DFT results

1. tetragonal CuAlSnTe4 (I-4, No. 82): r2SCAN meta-GGA formation energy -0.3 eV per atom